Computed values

[SCAN0] BaSr₃Zr₂S₄Te₄ (Amm2): theoretical band gap E_g = 1.47 eV
[rVV10] PtTeCl₂ (P1̄), free-standing 2D crystal, 1-layer-thick film: theoretical band gap E_g = 1.49 eV